| formula | system | functional | remark | result |
|---|---|---|---|---|
| reaction Ru(Me-amd)2* → Ru(CH3NC(CH3)NCH2)(Me-amd)* + H* on Ru(0001) | Me-amd: N,N'-dimethylacetamidinate | harmonic transition-state theory on optB88-vdW//rev-vdW-DF2 | the same calculation in rev-vdW-DF2 missed its lab check on barriers | log10(k_1/s⁻¹), forward step, T = 200 °C 8.7; log10(k_1/s⁻¹), forward step, T = 300 °C 9.5; log10(k_1/s⁻¹), forward step, T = 400 °C 10.0; 300 °C reverse rate constant per site at unit coverages, log10(k/s⁻¹) 5.5 |
| amorphous In-Zn oxide (In:Zn = 1:3) | Zn atom (bonded to 4 O; 3.26 Å from the defect) at an O vacancy (charge 0; the missing O was bonded to 4 Zn; nearest metals Zn at 1.5 Å, Zn at 1.9 Å, Zn at 2.2 Å, Zn at 2.3 Å and Zn at 3.3 Å) | HSE06 on r2SCAN geometries | such values missed their lab check; a learned potential made the glass; includes a lasting rearrangement of the glass | C_Q(⁶⁷Zn) 13.4 MHz |
| Al(N(CH3)2)2(iPr-amd) adsorbed on Al/Ni-terminated NiAl(110) | iPr-amd: N,N'-diisopropylacetamidinate | rev-vdW-DF2 | - | minimum adsorbate–surface Al–Ni distance 2.73 angstrom; shortest Al(adsorbate)–Al(surface) bond length 3.10 angstrom; minimum adsorbate–surface N–Al distance 2.04 angstrom; d(Al–C) in the adsorbate 2.48 angstrom; length of the longest C-C bond within the adsorbed species 1.54 angstrom; max. Al-N bond length (adsorbate) 2.22 angstrom |
| gas-phase reaction SnH3Cl⁻ → SnH3 + Cl⁻ | - | ωB97M-V//ωB97X-D3(BJ) | not checked against measurements | dissociation energy at 0 K 0.92 eV |
| am-InGaZnO4 | In atom (with a share of the trapped electrons; neighbours O at 2.18, 2.19, 2.33, 2.35 and 2.49 Å; nearest metal In at 2.94 Å; 5.32 Å from the defect) at interstitial H (charge -1; as a hydroxyl; nearest metals Zn at 2.3 Å, Ga at 2.4 Å, Zn at 2.6 Å, Ga at 2.7 Å and Zn at 2.7 Å) | HSE06 on r2SCAN geometries | such values missed their lab check, which had only other elements; a learned potential made the glass; the structure isn't a minimum in HSE06; it may ionize in a larger cell; metals trap two of the electrons, and in HSE06 such forms are almost never as stable as charge +1; includes a lasting rearrangement of the glass | C_Q(¹¹⁵In) 205 MHz; asymmetry parameter of the nuclear quadrupole interaction 0.79 |
| otherwise H-terminated Si(110) | reaction SiCl3* + H* → SiCl2* + HCl(g) (elimination from an adsorbed fragment; the group's Cl leaves with the other site's H, and its Si atom bonds to that site) at two bonded surface atoms (Ge-SiCl3 and Ge-H), simulation cell of area 1.25 nm² | HSE06-D3(BJ)//r2SCAN+rVV10 | not checked against measurements | reaction energy ΔE with the products at infinite separation 2.38 eV; reaction energy (to the adsorbed products, before desorption) 2.17 eV; volatile by-product desorption energy 0.22 eV |
| one cesium atom on an unsupported 1H-WS2 monolayer with two neighbouring columns of sulfur removed | - | r2SCAN+rVV10 | this method missed its lab check | E_bind at the most favourable binding site, free-atom reference, positive when bound 3.31 eV; saddle-point energy for permeation relative to the free atom 3.77 eV; lowest-energy-site energy with respect to bulk cesium -2.54 eV; energy change on moving one Cs atom from the bulk to the transition state for crossing the sheet 4.55 eV; most favourable site energy, adatom on the perfect sheet taken as zero -1.62 eV; energy at the through-sheet saddle point with respect to an adatom on the defect-free sheet 5.47 eV |
| CCN surface species on an MoSi2(112) slab (tetragonal, Si-terminated) | - | rev-vdW-DF2 | - | minimum adsorbate–surface C–Si distance 1.90 angstrom; minimum adsorbate–surface C–Mo distance 2.33 angstrom; minimum adsorbate–surface N–Si distance 1.82 angstrom; C–C bond length in the adsorbate 1.37 angstrom; d(C–N) in the adsorbate 1.26 angstrom |